DFT results

Q: What does r2SCAN+U give for MnZn4O5 (space group I-4m2) (temperature: 300) (remark: without scattering by spins)?
A: The maximum directional κL at 300 K from the r2SCAN+U phonon Boltzmann transport equation is 31.80 W/m·K, the directionally averaged isotopically pure lattice thermal conductivity κ_lat at 300 K from the Boltzmann transport equation with r²SCAN+U is 31.45 W/m·K, the lattice thermal conductivity along the a axis at 300 K from the Boltzmann transport equation with r2SCAN+U is 31.80 W/m·K, the lattice contribution to the thermal conductivity along b at 300 K (Peierls–Boltzmann equation, r2SCAN with a Hubbard U correction) is 31.80 W/m·K and the phonon thermal conductivity in the c direction at 300 K from the BTE with r2SCAN+U force constants is 25.04 W/m·K.

Q: What does r2SCAN+U give for TaCuO3 (space group C2/m) (temperature: 300)?
A: The maximum directional κL at 300 K from the r2SCAN+U phonon Boltzmann transport equation is 4.66 W/m·K, the directionally averaged isotopically pure lattice thermal conductivity κ_lat at 300 K from the Boltzmann transport equation with r²SCAN+U is 2.97 W/m·K, the four-phonon scattering fraction for heat-carrying modes at 300 K from the Boltzmann transport equation with r2SCAN+U is 18.8 %, the MFP above which phonons contribute half of κL at 300 K from the Boltzmann transport equation with r²SCAN+U is 37.7 nm, the lattice thermal conductivity along the a axis at 300 K from the Boltzmann transport equation with r2SCAN+U is 3.16 W/m·K and the lattice contribution to the thermal conductivity along b at 300 K (Peierls–Boltzmann equation, r2SCAN with a Hubbard U correction) is 2.40 W/m·K.

Task: estimate the r2SCAN+U result for Cu3GeTa3O11 (space group R-3c) (temperature: 300).
Answer: maximum directional κL at 300 K from the r2SCAN+U phonon Boltzmann transport equation 2.30 W/m·K, directionally averaged isotopically pure lattice thermal conductivity κ_lat at 300 K from the Boltzmann transport equation with r²SCAN+U 2.19 W/m·K, four-phonon scattering fraction for heat-carrying modes at 300 K from the Boltzmann transport equation with r2SCAN+U 23.0 %, MFP above which phonons contribute half of κL at 300 K from the Boltzmann transport equation with r²SCAN+U 4.4 nm, lattice thermal conductivity along the a axis at 300 K from the Boltzmann transport equation with r2SCAN+U 2.12 W/m·K and lattice contribution to the thermal conductivity along b at 300 K (Peierls–Boltzmann equation, r2SCAN with a Hubbard U correction) 2.12 W/m·K

Task: estimate the r2SCAN+U result for sodium cuprate(III) (NaCuO2) (space group C2/m) (temperature: 300).
Answer: maximum directional κL at 300 K from the r2SCAN+U phonon Boltzmann transport equation 40.04 W/m·K, directionally averaged isotopically pure lattice thermal conductivity κ_lat at 300 K from the Boltzmann transport equation with r²SCAN+U 18.73 W/m·K, four-phonon scattering fraction for heat-carrying modes at 300 K from the Boltzmann transport equation with r2SCAN+U 13.4 %, MFP above which phonons contribute half of κL at 300 K from the Boltzmann transport equation with r²SCAN+U 24.8 nm, lattice thermal conductivity along the a axis at 300 K from the Boltzmann transport equation with r2SCAN+U 6.31 W/m·K and lattice contribution to the thermal conductivity along b at 300 K (Peierls–Boltzmann equation, r2SCAN with a Hubbard U correction) 40.04 W/m·K

Q: What does r2SCAN+U give for VMg4O5 (space group I4/m) (temperature: 300) (remark: without scattering by spins)?
A: The maximum directional κL at 300 K from the r2SCAN+U phonon Boltzmann transport equation is 34.04 W/m·K, the directionally averaged isotopically pure lattice thermal conductivity κ_lat at 300 K from the Boltzmann transport equation with r²SCAN+U is 35.07 W/m·K, the lattice thermal conductivity along the a axis at 300 K from the Boltzmann transport equation with r2SCAN+U is 33.01 W/m·K, the lattice contribution to the thermal conductivity along b at 300 K (Peierls–Boltzmann equation, r2SCAN with a Hubbard U correction) is 33.01 W/m·K and the phonon thermal conductivity in the c direction at 300 K from the BTE with r2SCAN+U force constants is 34.04 W/m·K.

Q: What does r2SCAN+U give for Cr3Ni2Rb2O12 (space group P213) (temperature: 300) (remark: without scattering by spins)?
A: The maximum directional κL at 300 K from the r2SCAN+U phonon Boltzmann transport equation is 0.90 W/m·K, the directionally averaged isotopically pure lattice thermal conductivity κ_lat at 300 K from the Boltzmann transport equation with r²SCAN+U is 0.90 W/m·K, the lattice thermal conductivity along the a axis at 300 K from the Boltzmann transport equation with r2SCAN+U is 0.90 W/m·K, the lattice contribution to the thermal conductivity along b at 300 K (Peierls–Boltzmann equation, r2SCAN with a Hubbard U correction) is 0.90 W/m·K and the phonon thermal conductivity in the c direction at 300 K from the BTE with r2SCAN+U force constants is 0.90 W/m·K.

Q: What does r2SCAN+U give for cupric selenite (CuSeO3) (space group Pbca) (temperature: 300) (remark: without scattering by spins)?
A: The maximum directional κL at 300 K from the r2SCAN+U phonon Boltzmann transport equation is 5.97 W/m·K, the directionally averaged isotopically pure lattice thermal conductivity κ_lat at 300 K from the Boltzmann transport equation with r²SCAN+U is 4.17 W/m·K, the lattice thermal conductivity along the a axis at 300 K from the Boltzmann transport equation with r2SCAN+U is 1.83 W/m·K, the lattice contribution to the thermal conductivity along b at 300 K (Peierls–Boltzmann equation, r2SCAN with a Hubbard U correction) is 5.97 W/m·K and the phonon thermal conductivity in the c direction at 300 K from the BTE with r2SCAN+U force constants is 4.55 W/m·K.

Q: What does r2SCAN+U give for Ta3Cu4AgO12 (space group P-1) (temperature: 300) (remark: without scattering by spins)?
A: The maximum directional κL at 300 K from the r2SCAN+U phonon Boltzmann transport equation is 3.60 W/m·K, the directionally averaged isotopically pure lattice thermal conductivity κ_lat at 300 K from the Boltzmann transport equation with r²SCAN+U is 3.30 W/m·K, the lattice thermal conductivity along the a axis at 300 K from the Boltzmann transport equation with r2SCAN+U is 3.13 W/m·K, the lattice contribution to the thermal conductivity along b at 300 K (Peierls–Boltzmann equation, r2SCAN with a Hubbard U correction) is 3.32 W/m·K and the phonon thermal conductivity in the c direction at 300 K from the BTE with r2SCAN+U force constants is 3.14 W/m·K.

Q: What does r2SCAN+U give for CsCu3O2 (space group P-3m1) (temperature: 300)?
A: The maximum directional κL at 300 K from the r2SCAN+U phonon Boltzmann transport equation is 1.60 W/m·K, the directionally averaged isotopically pure lattice thermal conductivity κ_lat at 300 K from the Boltzmann transport equation with r²SCAN+U is 1.24 W/m·K, the four-phonon scattering fraction for heat-carrying modes at 300 K from the Boltzmann transport equation with r2SCAN+U is 20.1 %, the MFP above which phonons contribute half of κL at 300 K from the Boltzmann transport equation with r²SCAN+U is 3.1 nm, the lattice thermal conductivity along the a axis at 300 K from the Boltzmann transport equation with r2SCAN+U is 1.60 W/m·K and the lattice contribution to the thermal conductivity along b at 300 K (Peierls–Boltzmann equation, r2SCAN with a Hubbard U correction) is 1.60 W/m·K.

Task: estimate the r2SCAN+U result for CuLiO2 (space group I4/m) (temperature: 300).
Answer: maximum directional κL at 300 K from the r2SCAN+U phonon Boltzmann transport equation 83.80 W/m·K, directionally averaged isotopically pure lattice thermal conductivity κ_lat at 300 K from the Boltzmann transport equation with r²SCAN+U 31.46 W/m·K, four-phonon scattering fraction for heat-carrying modes at 300 K from the Boltzmann transport equation with r2SCAN+U 9.5 %, MFP above which phonons contribute half of κL at 300 K from the Boltzmann transport equation with r²SCAN+U 54.6 nm, lattice thermal conductivity along the a axis at 300 K from the Boltzmann transport equation with r2SCAN+U 4.53 W/m·K and lattice contribution to the thermal conductivity along b at 300 K (Peierls–Boltzmann equation, r2SCAN with a Hubbard U correction) 4.53 W/m·K

Task: estimate the r2SCAN+U result for V2GaKO7 (space group P21/c) (temperature: 300).
Answer: maximum directional κL at 300 K from the r2SCAN+U phonon Boltzmann transport equation 1.49 W/m·K, directionally averaged isotopically pure lattice thermal conductivity κ_lat at 300 K from the Boltzmann transport equation with r²SCAN+U 1.16 W/m·K, four-phonon scattering fraction for heat-carrying modes at 300 K from the Boltzmann transport equation with r2SCAN+U 25.5 %, MFP above which phonons contribute half of κL at 300 K from the Boltzmann transport equation with r²SCAN+U 1.0 nm, lattice thermal conductivity along the a axis at 300 K from the Boltzmann transport equation with r2SCAN+U 0.99 W/m·K and lattice contribution to the thermal conductivity along b at 300 K (Peierls–Boltzmann equation, r2SCAN with a Hubbard U correction) 1.02 W/m·K

Q: What does r2SCAN+U give for CrPO4 (space group Cmmm) (temperature: 300, grain: 20) (remark: without scattering by spins)?
A: The maximum directional κL at 300 K from the r2SCAN+U phonon Boltzmann transport equation is 61.55 W/m·K, the directionally averaged isotopically pure lattice thermal conductivity κ_lat at 300 K from the Boltzmann transport equation with r²SCAN+U is 50.85 W/m·K, the lattice thermal conductivity along the a axis at 300 K from the Boltzmann transport equation with r2SCAN+U is 28.99 W/m·K, the lattice contribution to the thermal conductivity along b at 300 K (Peierls–Boltzmann equation, r2SCAN with a Hubbard U correction) is 60.65 W/m·K and the phonon thermal conductivity in the c direction at 300 K from the BTE with r2SCAN+U force constants is 61.55 W/m·K.

Q: What does r2SCAN+U give for delafossite CuCoO2 (space group R-3m) (temperature: 300)?
A: The maximum directional κL at 300 K from the r2SCAN+U phonon Boltzmann transport equation is 119.33 W/m·K, the directionally averaged isotopically pure lattice thermal conductivity κ_lat at 300 K from the Boltzmann transport equation with r²SCAN+U is 117.84 W/m·K, the four-phonon scattering fraction for heat-carrying modes at 300 K from the Boltzmann transport equation with r2SCAN+U is 11.7 %, the MFP above which phonons contribute half of κL at 300 K from the Boltzmann transport equation with r²SCAN+U is 134.4 nm, the lattice thermal conductivity along the a axis at 300 K from the Boltzmann transport equation with r2SCAN+U is 119.33 W/m·K and the lattice contribution to the thermal conductivity along b at 300 K (Peierls–Boltzmann equation, r2SCAN with a Hubbard U correction) is 119.33 W/m·K.

Task: estimate the r2SCAN+U result for NiCs3O3 (space group P21/c) (temperature: 300) (remark: without scattering by spins).
Answer: maximum directional κL at 300 K from the r2SCAN+U phonon Boltzmann transport equation 0.58 W/m·K, directionally averaged isotopically pure lattice thermal conductivity κ_lat at 300 K from the Boltzmann transport equation with r²SCAN+U 0.49 W/m·K, lattice thermal conductivity along the a axis at 300 K from the Boltzmann transport equation with r2SCAN+U 0.51 W/m·K, lattice contribution to the thermal conductivity along b at 300 K (Peierls–Boltzmann equation, r2SCAN with a Hubbard U correction) 0.45 W/m·K and phonon thermal conductivity in the c direction at 300 K from the BTE with r2SCAN+U force constants 0.47 W/m·K

Q: What does r2SCAN+U give for Cs2InHfV3O12 (space group P213) (temperature: 300)?
A: The maximum directional κL at 300 K from the r2SCAN+U phonon Boltzmann transport equation is 1.07 W/m·K, the directionally averaged isotopically pure lattice thermal conductivity κ_lat at 300 K from the Boltzmann transport equation with r²SCAN+U is 1.07 W/m·K, the four-phonon scattering fraction for heat-carrying modes at 300 K from the Boltzmann transport equation with r2SCAN+U is 21.1 %, the MFP above which phonons contribute half of κL at 300 K from the Boltzmann transport equation with r²SCAN+U is 35.3 nm, the lattice thermal conductivity along the a axis at 300 K from the Boltzmann transport equation with r2SCAN+U is 1.07 W/m·K and the lattice contribution to the thermal conductivity along b at 300 K (Peierls–Boltzmann equation, r2SCAN with a Hubbard U correction) is 1.07 W/m·K.

Q: What does r2SCAN+U give for trirutile VTa2O6 (temperature: 300) (remark: without scattering by spins)?
A: The maximum directional κL at 300 K from the r2SCAN+U phonon Boltzmann transport equation is 10.12 W/m·K, the directionally averaged isotopically pure lattice thermal conductivity κ_lat at 300 K from the Boltzmann transport equation with r²SCAN+U is 9.74 W/m·K, the lattice thermal conductivity along the a axis at 300 K from the Boltzmann transport equation with r2SCAN+U is 10.12 W/m·K, the lattice contribution to the thermal conductivity along b at 300 K (Peierls–Boltzmann equation, r2SCAN with a Hubbard U correction) is 10.12 W/m·K and the phonon thermal conductivity in the c direction at 300 K from the BTE with r2SCAN+U force constants is 8.93 W/m·K.

Q: What does r2SCAN+U give for NiGeB2O6 (space group R-3) (temperature: 300) (remark: without scattering by spins)?
A: The maximum directional κL at 300 K from the r2SCAN+U phonon Boltzmann transport equation is 23.25 W/m·K, the directionally averaged isotopically pure lattice thermal conductivity κ_lat at 300 K from the Boltzmann transport equation with r²SCAN+U is 21.96 W/m·K, the lattice thermal conductivity along the a axis at 300 K from the Boltzmann transport equation with r2SCAN+U is 23.25 W/m·K, the lattice contribution to the thermal conductivity along b at 300 K (Peierls–Boltzmann equation, r2SCAN with a Hubbard U correction) is 23.25 W/m·K and the phonon thermal conductivity in the c direction at 300 K from the BTE with r2SCAN+U force constants is 17.09 W/m·K.

Q: What does r2SCAN+U give for AlCrO2(OH)2 (space group Pm) (temperature: 300, grain: 20) (remark: without scattering by spins)?
A: The maximum directional κL at 300 K from the r2SCAN+U phonon Boltzmann transport equation is 42.28 W/m·K, the directionally averaged isotopically pure lattice thermal conductivity κ_lat at 300 K from the Boltzmann transport equation with r²SCAN+U is 32.73 W/m·K, the lattice thermal conductivity along the a axis at 300 K from the Boltzmann transport equation with r2SCAN+U is 28.99 W/m·K, the lattice contribution to the thermal conductivity along b at 300 K (Peierls–Boltzmann equation, r2SCAN with a Hubbard U correction) is 42.28 W/m·K and the phonon thermal conductivity in the c direction at 300 K from the BTE with r2SCAN+U force constants is 25.95 W/m·K.

Q: What does r2SCAN+U give for VFe2F6 (space group P42/mnm) (temperature: 300, grain: 50) (remark: without scattering by spins)?
A: The maximum directional κL at 300 K from the r2SCAN+U phonon Boltzmann transport equation is 11.18 W/m·K, the directionally averaged isotopically pure lattice thermal conductivity κ_lat at 300 K from the Boltzmann transport equation with r²SCAN+U is 8.95 W/m·K, the lattice thermal conductivity along the a axis at 300 K from the Boltzmann transport equation with r2SCAN+U is 7.78 W/m·K, the lattice contribution to the thermal conductivity along b at 300 K (Peierls–Boltzmann equation, r2SCAN with a Hubbard U correction) is 7.78 W/m·K and the phonon thermal conductivity in the c direction at 300 K from the BTE with r2SCAN+U force constants is 11.18 W/m·K.

Q: What does r2SCAN+U give for CsCuO2 (space group Cmcm) (temperature: 300)?
A: The maximum directional κL at 300 K from the r2SCAN+U phonon Boltzmann transport equation is 12.03 W/m·K, the directionally averaged isotopically pure lattice thermal conductivity κ_lat at 300 K from the Boltzmann transport equation with r²SCAN+U is 4.88 W/m·K, the four-phonon scattering fraction for heat-carrying modes at 300 K from the Boltzmann transport equation with r2SCAN+U is 17.0 %, the MFP above which phonons contribute half of κL at 300 K from the Boltzmann transport equation with r²SCAN+U is 8.9 nm, the lattice thermal conductivity along the a axis at 300 K from the Boltzmann transport equation with r2SCAN+U is 1.06 W/m·K and the lattice contribution to the thermal conductivity along b at 300 K (Peierls–Boltzmann equation, r2SCAN with a Hubbard U correction) is 1.27 W/m·K.

Q: What does r2SCAN+U give for W3ZrO8 (space group Pm-3m) (temperature: 300) (remark: without scattering by spins)?
A: The maximum directional κL at 300 K from the r2SCAN+U phonon Boltzmann transport equation is 22.97 W/m·K, the directionally averaged isotopically pure lattice thermal conductivity κ_lat at 300 K from the Boltzmann transport equation with r²SCAN+U is 23.16 W/m·K, the lattice thermal conductivity along the a axis at 300 K from the Boltzmann transport equation with r2SCAN+U is 22.97 W/m·K, the lattice contribution to the thermal conductivity along b at 300 K (Peierls–Boltzmann equation, r2SCAN with a Hubbard U correction) is 22.97 W/m·K and the phonon thermal conductivity in the c direction at 300 K from the BTE with r2SCAN+U force constants is 22.97 W/m·K.

Q: What does r2SCAN+U give for KCuRh2O4 (space group P-3m1) (temperature: 300)?
A: The maximum directional κL at 300 K from the r2SCAN+U phonon Boltzmann transport equation is 49.26 W/m·K, the directionally averaged isotopically pure lattice thermal conductivity κ_lat at 300 K from the Boltzmann transport equation with r²SCAN+U is 39.10 W/m·K, the four-phonon scattering fraction for heat-carrying modes at 300 K from the Boltzmann transport equation with r2SCAN+U is 13.1 %, the MFP above which phonons contribute half of κL at 300 K from the Boltzmann transport equation with r²SCAN+U is 52.1 nm, the lattice thermal conductivity along the a axis at 300 K from the Boltzmann transport equation with r2SCAN+U is 49.26 W/m·K and the lattice contribution to the thermal conductivity along b at 300 K (Peierls–Boltzmann equation, r2SCAN with a Hubbard U correction) is 49.26 W/m·K.

Q: What does r2SCAN+U give for La2VO5 (space group Pnma) (temperature: 300) (remark: without scattering by spins)?
A: The maximum directional κL at 300 K from the r2SCAN+U phonon Boltzmann transport equation is 3.45 W/m·K, the directionally averaged isotopically pure lattice thermal conductivity κ_lat at 300 K from the Boltzmann transport equation with r²SCAN+U is 2.75 W/m·K, the lattice thermal conductivity along the a axis at 300 K from the Boltzmann transport equation with r2SCAN+U is 2.21 W/m·K, the lattice contribution to the thermal conductivity along b at 300 K (Peierls–Boltzmann equation, r2SCAN with a Hubbard U correction) is 3.45 W/m·K and the phonon thermal conductivity in the c direction at 300 K from the BTE with r2SCAN+U force constants is 2.59 W/m·K.

Q: What does r2SCAN+U give for Fe4B6O13 (space group I-42m) (temperature: 300) (remark: without scattering by spins)?
A: The maximum directional κL at 300 K from the r2SCAN+U phonon Boltzmann transport equation is 4.42 W/m·K, the directionally averaged isotopically pure lattice thermal conductivity κ_lat at 300 K from the Boltzmann transport equation with r²SCAN+U is 4.41 W/m·K, the lattice thermal conductivity along the a axis at 300 K from the Boltzmann transport equation with r2SCAN+U is 4.42 W/m·K, the lattice contribution to the thermal conductivity along b at 300 K (Peierls–Boltzmann equation, r2SCAN with a Hubbard U correction) is 4.42 W/m·K and the phonon thermal conductivity in the c direction at 300 K from the BTE with r2SCAN+U force constants is 4.25 W/m·K.

Task: estimate the r2SCAN+U result for VMgO2 (space group P4/mmm) (temperature: 300) (remark: without scattering by spins).
Answer: maximum directional κL at 300 K from the r2SCAN+U phonon Boltzmann transport equation 43.79 W/m·K, directionally averaged isotopically pure lattice thermal conductivity κ_lat at 300 K from the Boltzmann transport equation with r²SCAN+U 42.65 W/m·K, lattice thermal conductivity along the a axis at 300 K from the Boltzmann transport equation with r2SCAN+U 43.79 W/m·K, lattice contribution to the thermal conductivity along b at 300 K (Peierls–Boltzmann equation, r2SCAN with a Hubbard U correction) 43.79 W/m·K and phonon thermal conductivity in the c direction at 300 K from the BTE with r2SCAN+U force constants 35.75 W/m·K

Q: What does r2SCAN+U give for MnMg3O4 (space group Cmmm) (temperature: 300) (remark: without scattering by spins)?
A: The maximum directional κL at 300 K from the r2SCAN+U phonon Boltzmann transport equation is 22.07 W/m·K, the directionally averaged isotopically pure lattice thermal conductivity κ_lat at 300 K from the Boltzmann transport equation with r²SCAN+U is 20.02 W/m·K, the lattice thermal conductivity along the a axis at 300 K from the Boltzmann transport equation with r2SCAN+U is 17.02 W/m·K, the lattice contribution to the thermal conductivity along b at 300 K (Peierls–Boltzmann equation, r2SCAN with a Hubbard U correction) is 19.05 W/m·K and the phonon thermal conductivity in the c direction at 300 K from the BTE with r2SCAN+U force constants is 22.07 W/m·K.

Task: estimate the r2SCAN+U result for molybdic anhydride (MoO3) (space group P63/m) (temperature: 300).
Answer: maximum directional κL at 300 K from the r2SCAN+U phonon Boltzmann transport equation 9.29 W/m·K, directionally averaged isotopically pure lattice thermal conductivity κ_lat at 300 K from the Boltzmann transport equation with r²SCAN+U 4.25 W/m·K, four-phonon scattering fraction for heat-carrying modes at 300 K from the Boltzmann transport equation with r2SCAN+U 15.5 %, MFP above which phonons contribute half of κL at 300 K from the Boltzmann transport equation with r²SCAN+U 26.0 nm, lattice thermal conductivity along the a axis at 300 K from the Boltzmann transport equation with r2SCAN+U 1.64 W/m·K and lattice contribution to the thermal conductivity along b at 300 K (Peierls–Boltzmann equation, r2SCAN with a Hubbard U correction) 1.64 W/m·K

Q: What does r2SCAN+U give for CsRbNi2Cr3O12 (space group P213) (temperature: 300) (remark: without scattering by spins)?
A: The maximum directional κL at 300 K from the r2SCAN+U phonon Boltzmann transport equation is 1.04 W/m·K, the directionally averaged isotopically pure lattice thermal conductivity κ_lat at 300 K from the Boltzmann transport equation with r²SCAN+U is 1.04 W/m·K, the lattice thermal conductivity along the a axis at 300 K from the Boltzmann transport equation with r2SCAN+U is 1.04 W/m·K, the lattice contribution to the thermal conductivity along b at 300 K (Peierls–Boltzmann equation, r2SCAN with a Hubbard U correction) is 1.04 W/m·K and the phonon thermal conductivity in the c direction at 300 K from the BTE with r2SCAN+U force constants is 1.04 W/m·K.

Task: estimate the r2SCAN+U result for Co11Ca2O22 (space group P-1) (temperature: 300) (remark: without scattering by spins).
Answer: maximum directional κL at 300 K from the r2SCAN+U phonon Boltzmann transport equation 37.23 W/m·K, directionally averaged isotopically pure lattice thermal conductivity κ_lat at 300 K from the Boltzmann transport equation with r²SCAN+U 23.96 W/m·K, lattice thermal conductivity along the a axis at 300 K from the Boltzmann transport equation with r2SCAN+U 37.23 W/m·K, lattice contribution to the thermal conductivity along b at 300 K (Peierls–Boltzmann equation, r2SCAN with a Hubbard U correction) 23.57 W/m·K and phonon thermal conductivity in the c direction at 300 K from the BTE with r2SCAN+U force constants 21.12 W/m·K

Q: What does r2SCAN+U give for Cu3WO6 (space group Pa-3) (temperature: 300) (remark: without scattering by spins)?
A: The maximum directional κL at 300 K from the r2SCAN+U phonon Boltzmann transport equation is 1.50 W/m·K, the directionally averaged isotopically pure lattice thermal conductivity κ_lat at 300 K from the Boltzmann transport equation with r²SCAN+U is 1.50 W/m·K, the lattice thermal conductivity along the a axis at 300 K from the Boltzmann transport equation with r2SCAN+U is 1.50 W/m·K, the lattice contribution to the thermal conductivity along b at 300 K (Peierls–Boltzmann equation, r2SCAN with a Hubbard U correction) is 1.50 W/m·K and the phonon thermal conductivity in the c direction at 300 K from the BTE with r2SCAN+U force constants is 1.50 W/m·K.

Q: What does r2SCAN+U give for CrBe2CuO4 (space group P-3m1) (temperature: 300) (remark: without scattering by spins)?
A: The maximum directional κL at 300 K from the r2SCAN+U phonon Boltzmann transport equation is 90.64 W/m·K, the directionally averaged isotopically pure lattice thermal conductivity κ_lat at 300 K from the Boltzmann transport equation with r²SCAN+U is 82.60 W/m·K, the lattice thermal conductivity along the a axis at 300 K from the Boltzmann transport equation with r2SCAN+U is 90.64 W/m·K, the lattice contribution to the thermal conductivity along b at 300 K (Peierls–Boltzmann equation, r2SCAN with a Hubbard U correction) is 90.64 W/m·K and the phonon thermal conductivity in the c direction at 300 K from the BTE with r2SCAN+U force constants is 54.93 W/m·K.

Q: What does r2SCAN+U give for MnBeO2 (space group I-42d) (temperature: 300) (remark: without scattering by spins)?
A: The maximum directional κL at 300 K from the r2SCAN+U phonon Boltzmann transport equation is 24.50 W/m·K, the directionally averaged isotopically pure lattice thermal conductivity κ_lat at 300 K from the Boltzmann transport equation with r²SCAN+U is 22.91 W/m·K, the lattice thermal conductivity along the a axis at 300 K from the Boltzmann transport equation with r2SCAN+U is 24.50 W/m·K, the lattice contribution to the thermal conductivity along b at 300 K (Peierls–Boltzmann equation, r2SCAN with a Hubbard U correction) is 24.50 W/m·K and the phonon thermal conductivity in the c direction at 300 K from the BTE with r2SCAN+U force constants is 19.70 W/m·K.